| crystal | symmetry | case | theory | softest optical mode frequency at q = 0 (negative if unstable) [cm-1] |
|---|---|---|---|---|
| Lu$_{2}$AsBi | R-3m, #166 | (0001) plane strained biaxially by +2.4%, remaining dimensions unchanged | HSE06 | 75.59 |